Computed values

amorphous In-Ga-Zn oxide (In:Ga:Zn = 1:3:2), Zn atom (bonded to 5 O; 3.65 Å from the defect) at an O vacancy (charge +2; the missing O was bonded to 1 In and 2 Ga; nearest metals Ga at 2.4 Å, In at 2.5 Å, Ga at 2.5 Å, Zn at 2.9 Å and Zn at 3.3 Å) by HSE06 on r2SCAN geometries (remark: such values missed their lab check; a learned potential made the glass) → quadrupole coupling C_Q of ⁶⁷Zn 14.2 MHz
Si0.5Ge0.5(100)-(2×1), with one Cl on each dimer atom, etch step (*Si)2(*SiCl)GeCl + HCl(g) → (*Si)(*SiCl)GeCl2 + *SiH (HCl breaking the Ge-Si back bond), at the Ge that starts bonded to Cl at 2.16, Si at 2.40, Si at 2.41 and Si at 2.46 Å, whose 2.41 Å bond breaks, 1.22 nm² cell by HSE06-D3(BJ)//r2SCAN+rVV10 with a ωB97M-V cluster correction (remark: not checked against measurements; one random arrangement of the alloy) → adsorption energy before reaction (negative if bound) -0.15 eV, reaction energy (from the separated reactants to the product) 0.30 eV
wurtzite ZnO (P6_3mc, #186), Na_Zn–Li_Zn center, charge -1, spin 1/2, about C1 symmetry, nucleus: Na with 4 O at 2.15 to 2.28 Å, part of the defect, 2.28 Å from the atom with the most spin by DD-PBE0 on HSE06 geometries (remark: the isotropic part lacks core polarization) → isotropic ²³Na hyperfine coupling a -0.61 MHz, axial ²³Na hyperfine coupling b (A∥ = a + 2b) 6.45 MHz
amorphous InGaO_x (In/Ga = 2/1), Ga atom (bonded to 5 O; 3.31 Å from the defect) at interstitial H (charge -1; as H on metal; nearest metals Ga at 1.7 Å, In at 2.2 Å, In at 2.8 Å, Ga at 2.9 Å and Ga at 3.1 Å) by r²SCAN (remark: not checked against measurements; a learned potential made the glass; the structure isn't a minimum in HSE06; usually not the lowest form at this charge; without the cell's charged background, about 0.2 eV higher per unit of positive charge; with the core hole its sign may differ) → initial-state Ga 1s binding-energy shift (relative to its element's mean in the defect-free film) -0.33 eV, initial-state Ga 1s binding-energy shift (relative to the same atom without the defect) 0.10 eV